First-principles data

Calculations on the Mg-N pair (Mg_{Ga}–N_{P}) in gallium phosphide (GaP) (charge state -1, C_3v symmetry) with r2SCAN meta-GGA yield a mean distance from N to 3 Ga neighbours (for the defect's N, 64-site cell, one k-point) of 2.014 Å, a bond length Mg-N (at the defect, 64-site cell, one k-point) of 2.112 Å and a net spin moment of 0 μB.